Computed values

FeIn(BO3)2 (R-3) by HSE -> computed least direct gap 3.72 eV